{"formula": "bismuth monotelluride", "sg": "P-3m1, trigonal", "case": "bismuth-site strontium (site 3 of 3), substituted fraction x = 1/18", "xc": "rev-vdW-DF2", "remark": "doubtful", "energy of substitution [eV]": -0.7}
{"formula": "cubic perovskite strontium titanate", "case": "titanium-site palladium, substituted fraction x = 1/8", "xc": "DFT-r2SCAN", "energy of substitution [eV]": 9.1}
{"formula": "CaF2-type platinum dialuminide", "case": "platinum-site vanadium, substituted fraction x = 1/8", "xc": "DFT-HSE06", "energy of substitution [eV]": 4.2}
{"formula": "ScCuSnS3", "sg": "P21/m, monoclinic", "case": "copper-site lead, substituted fraction x = 1/6", "xc": "DFT-PBEsol", "remark": "doubtful: a label or description may not fit the structure that was computed", "energy of substitution [eV]": 2.0}